We ran rev-vdW-DF2 on the Ru(c-CH2CHCHCHCHCH)(C6H6) adsorbate on the (0001) facet of Ru and found that its net Bader charge of the adsorbate is -0.85 e, its work-function difference between the surface with and without the adsorbate, one adsorbate per 1.59 nm² is -1.22 eV and its maximum harmonic vibrational wavenumber of the adsorbate is 3063 1/cm. When a Zn atom (bonded to 4 O; 3.26 Å from the defect) at an O vacancy (charge +2; the missing O was bonded to 3 In; nearest metals In at 2.2 Å, In at 2.4 Å, In at 2.6 Å, In at 3.2 Å and Zn at 3.3 Å) in amorphous InZnO_x (In/Zn = 2/1) is calculated with DFT (r2SCAN) (remark: not checked against measurements; a learned potential made the glass; without the cell's charged background, about 0.2 eV higher per unit of positive charge; with the core hole its sign may differ), the initial-state contribution to the Zn 1s binding energy shift from the average over Zn atoms in the defect-free film is 0.11 eV and the initial-state Zn 1s core-level binding energy shift relative to the same atom in the defect-free structure is 0.09 eV. We ran DFT-PBEsol on a 6-atom ruthenium nucleus on the clean RuAl(110) surface (most favorable stacked or standing-up configuration) and found that its shortest intracluster Ru–Ru distance is 2.37 angstrom, its shortest adsorbate–Ru(surface) distance is 2.37 angstrom, its sum of the Bader charges of the cluster atoms is -1.87 e, its cluster-projected net spin moment, Hirshfeld scheme is 0.0 μB and its adhesion energy from a single-point free-cluster reference at the supported geometry (positive if bound) is 17.52 eV. We ran r²SCAN molecular dynamics on one impact of a neutral 15 eV He atom on clean W(100) surface (incident along the normal, on a line that passes 1.41 Å from W at the top and 1.74 Å from W at the top, slab at 0 K) (remark: not checked against measurements; one trajectory, not a mean) and found that its kinetic energy of the reflected helium atom is 13.04 eV, its reflected He energy as a percentage of its incident energy is 86.9 %, its polar emission angle of reflected helium, measured from the target normal is 12 ° and its angle between the incoming and outgoing velocity vectors of the reflected helium is 168 °.